Computed values

According to scalar-relativistic PBE0, a pair of neutral Cr and Pb atoms in vacuum (lowest electronic state found, relative to the separated-atom limit) (remark: not checked against measurements; lacks spin-orbit coupling, which matters here) has a pair interaction energy at an interatomic distance of 1.6 Å of 16.44 eV, a pair interaction energy at an interatomic distance of 1.8 Å of 6.598 eV, a pair interaction energy at an interatomic distance of 2 Å of 2.217 eV, a pair interaction energy at an interatomic distance of 2.2 Å of 0.326 eV and a pair interaction energy at an interatomic distance of 2.4 Å of -0.690 eV.
At the ωB97M-V//r²SCAN+rVV10 level, the reaction O-H* + Ru(tmm)(CO)3 → O-Ru(CO)3(tmm·H)* (Ru(tmm)(CO)3 = tricarbonyl(trimethylenemethane)ruthenium) at a full inhibitor layer of butyl(dimethylamino)dimethylsilane (bound by SiMe2(nBu)(NMe2) + H* → SiC6H15* + C2H7N; 0.7 per nm²) on methylated a-SiO2 representing SiOCH, with surface densities of 2.8 nm⁻² for Si-CH3 and 1.4 nm⁻² for OH (1.45 nm² supercell) (remark: not checked against measurements; a higher saddle may lie on the way; an unconfirmed saddle; one patch of a glass that a learned potential made; the slab may have a lower form) shows a transition-state energy relative to the separated reactants of 1.10 eV, an energy barrier with respect to the adsorbed state of 1.80 eV and a transition-state destabilization by the inhibitor (positive if raised), inhibited minus uninhibited surface at their respective best sites of 0.47 eV.
According to r²SCAN+rVV10, a Cl atom (in CH3Cl2Si; bonded to Si) of reacted SiMeCl3 (split into CH3Cl2Si (on Cu) and Cl (on Cu)) on bare Cu(111) (coverage 1.14 per nm²) (remark: other products may be lower) has a Cl-Si bond distance of 2.10 Å and a height along the surface normal, measured from the adsorbate-free slab's topmost heavy atom of 3.0 Å.
According to r2SCAN, Ti at the coincidence interface of Mo(110) with Ru(0001) (one solute atom per 1.05 nm², matched at 15:16 surface cells, rotated by 24.7°, Ru strained by 3% and 0.9%) (remark: this method missed its lab check; an idealized interface, with no sites tried inside the Ru) has a change in ideal work of separation per segregant atom, Rice-Wang thermodynamic model, segregant on the Mo fracture surface (negative if embrittling) of 0.03 eV and a change in ideal work of separation per area, solute remaining on the Mo surface of 0.00 J/m².
According to HSE06 on r²SCAN geometries, an O atom (bonded to 2 Ga; 2.91 Å from the defect) at an O vacancy holding one H (charge -1; as H on metal; the missing O was bonded to 3 Ga; nearest metals Ga at 1.8 Å, Ga at 2.4 Å, Ga at 2.5 Å, Ga at 2.6 Å and Zn at 3.0 Å) in Ga-Zn-O in the amorphous phase (Ga:Zn at. ratio 2:1) (remark: such values missed their lab check; a learned potential made the glass; metals trap two of the electrons, and in HSE06 such forms are almost never as stable as charge +1) has a NQCC C_Q for ¹⁷O of -5.37 MHz.
According to rev-vdW-DF2, the Ti5Si3(0001) slab with one O atom substituted at the Ti site 5.1 Å below its Si/Ti-terminated surface (O moves off-site on relaxation) (remark: this method missed its lab check on pure metals; metastable, as the impurity lies lower away from the site) has a substitution energy of O for Ti (O referenced to gas-phase H2O minus H2, Ti to solid Ti) of 0.05 eV.
At the ωB97M-V//ωB97X-D3(BJ) level, the dissociation of HfCl(OH)2⁻ into Hf(OH)2⁻ and Cl in the gas phase (remark: not checked against measurements) shows a 0 K dissociation energy of 5.67 eV.
According to r²SCAN on r²SCAN+rVV10 geometries, a C atom (in C9H21HfO3; bonded to H, O and 2 C; one of 3 alike) of the adsorbed product of the step O-H* + Hf(OiPr)4 → O-Hf(OiPr)3* + iPrOH on hydroxylated monoclinic HfO2(-111), with 2.3 terminal OH and 2.3 bridging OH per nm² (coverage 0.76 per nm²) (remark: the product may have lower forms) has a ground-state QTAIM charge of C of 0.59 e, a QTAIM charge of C in the presence of the core hole, including the hole's charge of -0.52 e, a Bader electrons gained by the adsorbate upon core-hole creation (overestimates the charge transfer) of 0.16 and a range (max − min) of C 1s shifts over like atoms in the initial-state approximation of 0.19 eV.